Simulation summary

r²SCAN+D3(BJ) predicts that Hf₃VTe₈ (space group #166) (remark: doubtful) has a density of states within about 0.4 eV of the Fermi energy of 0.505 states/eV per atom and a maximum spin magnetic moment on a single atom of 0.000 Bohr magnetons.

HSE06 hybrid DFT gives a Co_Ir center in YIrZn (space group #63) (1 of 12 replaced) a density of states within about 0.4 eV of the Fermi energy of 0.393 states/eV per atom.

r²SCAN+SOC gives Ti₃Nb₂Al₂C₃ (space group #166) a density of states within about 0.4 eV of the Fermi energy of 0.335 states/eV per atom.

r²SCAN+rVV10 predicts that CaNiGa₆ (space group #123) (remark: doubtful: the average over energy may be far from the value at the Fermi level itself, and can even change the other way) has a density of states within about 0.4 eV of the Fermi energy of 0.258 states/eV per atom.

GGA-PBEsol predicts that Sb substituting for Pb (9-fold site) in Th5Pb4 (space group P63/mcm) (1 in 16) has a density of states within about 0.4 eV of the Fermi energy of 0.865 states/eV per atom.

r²SCAN+rVV10 predicts that a Cr_Mo center (3-fold site) in MoVS₃Te (space group #156) (1 of 6 replaced) (remark: doubtful) has a density of states within about 0.4 eV of the Fermi energy of 0.275 states/eV per atom, a degree of spin polarisation around E_F of -25.44 %, a total spin magnetic moment of the cell of 6.177 Bohr magnetons and a maximum spin magnetic moment on a single atom of 2.006 Bohr magnetons.

OFR2 predicts that ordered W₀.₂₅Mo₁.₇₅N (space group #25) has a density of states within about 0.4 eV of the Fermi energy of 0.610 states/eV per atom.

HSE06 hybrid DFT gives a Bᵢ⁰ center in Ag₃GaTe₄ (space group #121) (32-atom supercell) a density of states within about 0.4 eV of the Fermi energy of 0.432 states/eV per atom.

HSE06 hybrid DFT predicts that MgLa₂Sn₉ (space group #123) has a density of states within about 0.4 eV of the Fermi energy of 0.424 states/eV per atom.

HISS gives a Sc_Pd center (site 2 of 2) in TiAl3-type Pd₃In (space group #139) (1 of 24 replaced) a density of states within about 0.4 eV of the Fermi energy of 0.258 states/eV per atom.

GGA-PBEsol predicts that a P_C center (site 2 of 2) in Ta₄AlC₃ (space group #194) (dopant: P, 16.7%) has a density of states within about 0.4 eV of the Fermi energy of 0.329 states/eV per atom.

GGA-PBEsol gives a Ni_Ge center in CuAl2-type iron digermanide (1 of 16 replaced) a density of states within about 0.4 eV of the Fermi energy of 0.573 states/eV per atom, a degree of spin polarisation around E_F of -23.59 %, a total spin magnetic moment of the cell of 9.513 Bohr magnetons and a maximum spin magnetic moment on a single atom of 1.321 Bohr magnetons.

r²SCAN+SOC predicts that Ru₂NiB₂ (space group #127) has a density of states within about 0.4 eV of the Fermi energy of 0.622 states/eV per atom.

BLYP gives Na substituting for Sr in SrYIr4 (space group F-43m) (1 in 4) a density of states within about 0.4 eV of the Fermi energy of 0.683 states/eV per atom.

GGA-PBEsol gives a V_Al⁰ center (site 3 of 5) in Ba₂MgAl₇ (space group #115) (30-atom supercell) a density of states within about 0.4 eV of the Fermi energy of 0.337 states/eV per atom.

r2SCAN meta-GGA gives Bi substituting for Si (site 2 of 2) in Mg3FeAl9Si5 (space group P31m) (1 in 15) a density of states within about 0.4 eV of the Fermi energy of 0.226 states/eV per atom.